{"compound": "c-[C(C(C)(CH))CHCHC(CH2)CHCH] adsorbed on Ru(0001)", "method": "optB88-vdW//rev-vdW-DF2", "remark": "the same calculation in rev-vdW-DF2 missed its lab check", "formation energy (reference species: CH4(g), H2(g)) [eV]": 8.83}
{"compound": "SiH3SiH2 on Rh(111) in the presence of preadsorbed acac (1.9 ligands/nm²)", "system": "1.57 nm² cell, acac: acetylacetonate", "method": "RPBE//rev-vdW-DF2", "remark": "the same calculation in rev-vdW-DF2 missed its lab check on clean surfaces; a bond is so stretched that an adsorbate may be little more than its pieces; an adsorbed state may be short-lived", "formation energy (reference species: SiH4(g), H2(g)) [eV]": -2.47}
{"compound": "amorphous indium gallium oxide (In:Ga = 1:1 in atomic ratio) with interstitial oxygen", "system": "at a site where it rests at charge 0 as a peroxide ion, with O bonded to In at 2.24 Å, In at 2.39 Å, In at 2.63 Å, and O bonded to In at 2.13 Å, In at 2.17 Å, Ga at 2.34 Å, Fermi level at the conduction band minimum, against ½O2", "method": "HSE06 (relaxed in HSE06)", "remark": "a learned potential made the glass; not checked against measurements, and a related check on crystals missed; one site in one model", "E_form, charge state 0 [eV]": 1.06, "E_form, charge state -2 [eV]": -1.20}
{"compound": "oxygen interstitial (O_i) in a-InGaZnO4 quenched at a rate of 270 K/ps", "system": "site with a peroxide configuration at q = 0, one O bonded to two Zn (1.91, 1.98 Å), the other to Ga (1.91 Å) and Zn (2.16 Å), EF at the CBM, referenced to ½O2", "method": "HISS", "remark": "a learned potential made the glass; not checked against measurements, and a related check on crystals missed; a single hole may be bound too weakly; one site in one model", "E_form, charge state -1 [eV]": -0.66}
{"compound": "V_Si near the Si4O5N2/Si(001) interface", "system": "Si region, 3.3 Å from interface no. 2, 4 Si in the site's first coordination shell, εF at the Si valence band top, atoms exchanged with elemental Si", "method": "r²SCAN", "remark": "one site in one model; includes a wider rearrangement of the stack; the carrier is trapped on other atoms nearby; not converged with the cell's size; not checked against measurements", "E_form(q = +1) [eV]": 2.64}
{"compound": "atomic H adsorbed on Si-terminated C54-TiSi2(111) precovered with 17.6 Ti per nm²", "system": "1.36 nm² cell", "method": "optB88-vdW//rev-vdW-DF2", "remark": "the same calculation in rev-vdW-DF2 missed its lab check on clean surfaces; the program warned about an electronic state", "E_f [reference species: H2(g)] [eV]": -0.91, "ΔΔE_ads vs. clean surface (positive = weaker binding) [eV]": -0.66}
{"compound": "CH3CH2CH* on Ni(111)", "method": "rev-vdW-DF2", "remark": "this method missed its lab check", "formation energy (reference species: CH4(g), H2(g)) [eV]": 1.86}
{"compound": "CH3C(O)2CHC(CH)O adsorbed on Mo(110)", "method": "optB88-vdW//rev-vdW-DF2", "remark": "the same calculation in rev-vdW-DF2 missed its lab check", "formation energy relative to CH4(g), H2O(g) and H2(g) [eV]": 2.26}
{"compound": "F_O defect in a-In-Ga-Zn-O with a cation ratio of In:Ga:Zn = 2:2:1", "system": "O site, original bond lengths Ga–O 1.93 Å, In–O 2.09 and 2.15 Å, Zn–O 2.15 Å, EF at the CBM, referenced to ½F2 and ½O2", "method": "DD-PBE0", "remark": "a learned potential made the glass; not checked against measurements; one site in one model; includes a lasting rearrangement of the glass", "E_form, charge state -1 [eV]": -0.07}
{"compound": "CCOH adsorbed on Cu(111)", "method": "rev-vdW-DF2", "remark": "this method missed its lab check", "formation energy relative to CH4(g), H2O(g) and H2(g) [eV]": 4.59}
{"compound": "amorphous indium gallium oxide (In:Ga = 2:1 in atomic ratio) with interstitial hydrogen", "system": "mean over sites, EF = E_CBM, vs. ½H2", "method": "HSE06 (relaxed in HSE06)", "remark": "a learned potential made the glass; not checked against measurements; some of its traps are shallow in r2SCAN, and may ionise in a larger cell", "E_form, charge state -1 [eV]": 1.00}
{"compound": "CHC* on Ir(111)", "method": "RPBE//rev-vdW-DF2", "remark": "the same calculation in rev-vdW-DF2 missed its lab check", "formation energy (reference species: CH4(g), H2(g)) [eV]": 3.21}